Computed values

Q: What does DFT-r2SCAN give for the Ta dopant in an asymmetrical Σ9 [1$\bar{1}$0] (111)/($\bar{1}$$\bar{1}$5) tilt grain boundary of FCC Cu (solute swapped for a Cu atom 1.4 Å from the plane of the boundary, one per 1.00 nm² of boundary area) (remark: this method missed its lab check)?
A: The E$_{seg}$ vs. substitutional solute in bulk Cu (E$_{seg}$ < 0: segregation favored) is -0.29 eV.